DFT results

The etch step (*Ge)(*Si)(*SiH)SiH + HCl(g) → (*Ge)(*SiH)SiHCl + *SiH (HCl breaking the Si-Si back bond; Ge in place of one of the site's Si neighbours) on Si(100)-(2×1) surface with every surface dimer terminated by one H per atom (surface area of 1.18 nm² per cell) was studied in transition-state theory on ωB97M-V//r2SCAN+rVV10 (remark: r2SCAN+rVV10 missed its lab check on barriers; a higher saddle may lie on the way; other bonds change too), where its log10 of the rate of crossing the barrier in s⁻¹ (from the gas at 1 Torr, per free site, 25 °C) equals -23.6, its log10 of the rate of crossing the barrier in s⁻¹ (from the gas at 1 Torr, per free site, 250 °C) equals -12.1, its log10 of the rate of crossing the barrier in s⁻¹ (from the gas at 1 Torr, per free site, 600 °C) equals -5.8, its log10 of the rate constant of crossing the barrier in s⁻¹ (from the adsorbed state, 25 °C) equals -17.3 and its log10 of the rate constant of crossing the barrier in s⁻¹ (from the adsorbed state, 250 °C) equals -4.7.
Within transition-state theory on ωB97M-V//r2SCAN+rVV10, the etch step (*O)2SiF(OH) + H2O(g) → (*O)SiF(OH)2 + *OH (H2O breaking the Si-O back bond) on hydroxylated (0001) surface of α-quartz SiO₂ with 9.7 geminal silanol groups nm⁻² (surface area of 1.44 nm² per cell) (remark: r2SCAN+rVV10 missed its lab check on barriers; a higher saddle may lie on the way) is found to have a log10 of the rate of crossing the barrier in s⁻¹ (from the gas at 1 Torr, per free site, 25 °C) of -16.5, a log10 of the rate of crossing the barrier in s⁻¹ (from the gas at 1 Torr, per free site, 250 °C) of -8.7, a log10 of the rate of crossing the barrier in s⁻¹ (from the gas at 1 Torr, per free site, 600 °C) of -4.3, a log10 of the rate constant of crossing the barrier in s⁻¹ (from the adsorbed state, 25 °C) of -13.8, a log10 of the rate constant of crossing the barrier in s⁻¹ (from the adsorbed state, 250 °C) of -2.9 and a log10 of the rate constant of crossing the barrier in s⁻¹ (from the adsorbed state, 600 °C) of 3.0.